Simulation summary

trigonal VWCN (No. 156), +1.6% uniaxial strain along [1-100]
functional: r²SCAN
mean transverse strain: -0.423 %

trigonal InGa₂Al₃As₆ (No. 156), -1.6% uniaxial strain along [11-20]
functional: HSE06
mean transverse strain: 0.475 %

trigonal barium disilicide, -1.6% uniaxial strain along [11-20]
functional: r²SCAN
mean transverse strain: 0.438 %

Ga3AlN4 (P3m1), -1.6% uniaxial strain along [0001]
functional: r²SCAN
mean transverse strain: 0.326 %

monoclinic AlAu₃O₆ (No. 12), +0.5% uniaxial strain along [010]
functional: HSE06
mean transverse strain: -0.208 %

rhombohedral Ba₂Pd₆GaAs (No. 166), -0.5% uniaxial strain along [0001]
functional: r²SCAN
mean transverse strain: 0.170 %

ilmenite-type CuVO₃ (No. 148), +3% uniaxial strain along [0001]
functional: r²SCAN
mean transverse strain: -0.652 %

trigonal Co₃Pt₄Cu₅ (No. 156), +0.75% uniaxial strain along [11-20]
functional: PBEsol
mean transverse strain: -0.227 %

tetragonal Co₄Ni₄N (No. 139), +3.6% uniaxial strain along [001]
functional: PBEsol
mean transverse strain: -0.987 %

tetragonal Sc₄In₂GaN₇ (No. 107), +0.8% uniaxial strain along [001]
functional: r²SCAN
mean transverse strain: -0.223 %

tetragonal AmOCl (americium oxychloride) (No. 129), +0.75% uniaxial strain along [110]
functional: PBEsol
mean transverse strain: -0.244 %

trigonal Ga₂Al₂NP₃ (No. 156), -1.5% uniaxial strain along [0001]
functional: HSE06
mean transverse strain: 0.374 %

trigonal Al₂Ga₂N₃As (No. 156), -3.6% uniaxial strain along [0001]
functional: r²SCAN
mean transverse strain: 1.030 %

trigonal Hf₄SnS₇Se₃ (No. 156), +2.4% uniaxial strain along [11-20]
functional: HSE06+D3
mean transverse strain: -0.446 %

Ti5Pd (P4/mmm), +1.6% uniaxial strain along [001]
functional: r²SCAN
mean transverse strain: -0.614 %

tetragonal Mn₂Co₄AlGe (No. 123), -1.5% uniaxial strain along [001]
functional: r²SCAN
mean transverse strain: 0.515 %

rhombohedral Sc₄PdPt₂Ga (No. 166), -0.75% uniaxial strain along [0001]
functional: r²SCAN
mean transverse strain: 0.227 %

rhombohedral Cd₅Zn₂S₆Se (No. 160), -1% uniaxial strain along [0001]
functional: r²SCAN
mean transverse strain: 0.311 %

trigonal Sr₃Ta₂TiO₉ (No. 164), -0.8% uniaxial strain along [11-20]
functional: r²SCAN
mean transverse strain: 0.236 %

hexagonal TiNi₃Ge₂ (No. 194), -1.6% uniaxial strain along [0001]
functional: r²SCAN
mean transverse strain: 0.386 %

tetragonal MgMnSi (No. 129), +1.2% uniaxial strain along [001]
functional: PBEsol
mean transverse strain: -0.263 %

rhombohedral AgIn₂F₇ (No. 166), -1.5% uniaxial strain along [0001]
functional: HSE06
mean transverse strain: 0.359 %

rhombohedral BaCaBiBr (No. 166), -4.5% uniaxial strain along [1-100]
functional: r²SCAN
mean transverse strain: 1.683 %

tetragonal Cr₈Al (No. 139), +1% uniaxial strain along [001]
functional: r²SCAN
mean transverse strain: -0.225 %

rhombohedral Pb₂CoTeO₆ (No. 148), +1.2% uniaxial strain along [0001]
functional: HSE06
mean transverse strain: -0.373 %

trigonal Hf₂CoCu₃Al₂ (No. 156), -1.6% uniaxial strain along [11-20]
functional: r²SCAN
mean transverse strain: 0.461 %

CrNi6Sn (P4/mmm), +2% uniaxial strain along [001]
functional: PBEsol
mean transverse strain: -0.669 %

YPd5Al4 (P4/mmm), -1.5% uniaxial strain along [100]
functional: r²SCAN
remark: doubtful: the k-mesh, or the interpolation on it, may be too coarse
mean transverse strain: 0.512 %

hexagonal Cr₄NiGaC₂ (No. 187), +0.75% uniaxial strain along [11-20]
functional: r²SCAN
mean transverse strain: -0.190 %

wurtzite magnesium telluride, -3% uniaxial strain along [11-20]
functional: HSE06
mean transverse strain: 0.954 %

Ruddlesden-Popper strontium orthotitanate, +4.5% uniaxial strain along [110]
functional: PBEsol
mean transverse strain: -1.014 %

rhombohedral Rh₂Pd₃ (No. 166), -0.8% uniaxial strain along [1-100]
functional: r²SCAN
mean transverse strain: 0.276 %